Calculated properties

r²SCAN predicts that Al6AuPd5(001) surface [P2/m, monoclinic] (13.0-Å-thick slab) has an E_surf of 1.3 J m⁻².